Simulation summary

compound, space group, theory, shortest interatomic contact [angstrom]
monoclinic Zr3Ni2Si4, No. 12, r2SCAN, 2.222